First-principles data

Pt (platinum) in Fm-3m, no. 225, Ge_Pt at the ISF on the (111) plane / DFT (r2SCAN) (remark: this method missed its lab check) / change in the fault energy per 1% of sites (estimated for a dilute random solution): -5.1 mJ/m²
Re (rhenium) in P63/mmc, no. 194, Nb substituting for Re at the I2 intrinsic stacking fault on (0001) / DFT (r2SCAN) (remark: this method missed its lab check) / change in the fault energy per 1% of sites (estimated for a dilute random solution): -33.3 mJ/m²